Relaxed structures from a DFT study of a free-standing 2.95 nm thick (110) film of WSi2 (I4/mmm); 13 atomic layers

They can include metastable forms, forms that only their symmetry keeps from distorting, and reference structures, such as a clean host or a free molecule. Many lattices were held, and may come from another functional.

A film (26 Si and 13 W atoms), relaxed in PBEsol:
39
Lattice="4.5148 0 0 2.227 3.9273 0 0 0 42.3" pbc="T T F"
Si 2.283 1.33 7.517
Si 4.459 2.597 7.517
W 0 0 7.663
Si 1.115 0.65 9.793
Si 5.627 3.278 9.793
W 3.371 1.964 9.854
W 0 0 12.097
Si 2.25 1.311 12.074
Si 4.492 2.617 12.074
Si 1.117 0.65 14.342
Si 5.625 3.277 14.342
W 3.371 1.964 14.354
W 0 0 16.616
Si 2.255 1.314 16.611
Si 4.487 2.614 16.611
Si 1.115 0.65 18.88
W 3.371 1.964 18.882
Si 5.626 3.278 18.88
W 0 0 21.15
Si 2.256 1.314 21.15
Si 4.486 2.613 21.15
Si 1.115 0.65 23.42
W 3.371 1.964 23.418
Si 5.626 3.278 23.42
W 0 0 25.684
Si 2.255 1.314 25.689
Si 4.487 2.614 25.689
W 3.371 1.964 27.946
Si 1.117 0.65 27.958
Si 5.625 3.277 27.958
W 0 0 30.203
Si 2.25 1.311 30.226
Si 4.492 2.617 30.226
W 3.371 1.964 32.446
Si 1.115 0.65 32.507
Si 5.627 3.278 32.507
W 0 0 34.637
Si 2.283 1.33 34.783
Si 4.459 2.597 34.783

A film (26 Si and 13 W atoms), relaxed in r2SCAN:
39
Lattice="4.5148 0 0 2.227 3.9273 0 0 0 42.3" pbc="T T F"
Si 2.282 1.329 7.492
Si 4.46 2.598 7.492
W 0 0 7.642
Si 1.117 0.65 9.772
W 3.371 1.964 9.827
Si 5.625 3.277 9.772
W 0 0 12.078
Si 2.251 1.311 12.061
Si 4.491 2.616 12.061
Si 1.116 0.65 14.335
W 3.371 1.964 14.343
Si 5.625 3.277 14.335
W 0 0 16.611
Si 2.256 1.314 16.609
Si 4.486 2.613 16.609
Si 1.114 0.649 18.88
W 3.371 1.964 18.881
Si 5.628 3.278 18.88
W 0 0 21.15
Si 2.257 1.315 21.15
Si 4.485 2.612 21.15
Si 1.114 0.649 23.42
W 3.371 1.964 23.419
Si 5.628 3.278 23.42
W 0 0 25.689
Si 2.256 1.314 25.691
Si 4.486 2.613 25.691
Si 1.116 0.65 27.965
W 3.371 1.964 27.957
Si 5.625 3.277 27.965
W 0 0 30.222
Si 2.251 1.311 30.239
Si 4.491 2.616 30.239
Si 1.117 0.65 32.528
W 3.371 1.964 32.473
Si 5.625 3.277 32.528
W 0 0 34.658
Si 2.282 1.329 34.808
Si 4.46 2.598 34.808
